Computed values

Calculations on O vacancy in Lu4Zr3O12 (P1) (site 1a at 0.57 0.12 0.46) with DD-RSH-CAM (remark: further charges may be stable) yield a double donor level (+2/+1) above Ev of 4.67 eV, a double donor level (+2/+1) below Ec of 2.56 eV, a donor level (+1/0) above Ev of 5.10 eV, a donor ionization energy (+1/0) of 2.13 eV, an acceptor ionization energy (0/−1) of 6.05 eV and an acceptor level (0/−1) below Ec of 1.18 eV.
With HSE, we obtain for the (0 1 0) surface of silica (P-1) (terminated by O over Si, from the bulk band edges) an E_vac − E_CBM of 3.1 eV. As measured, SiO2 (amorphous) has an electron affinity of 0.9 eV (300 K, approximate).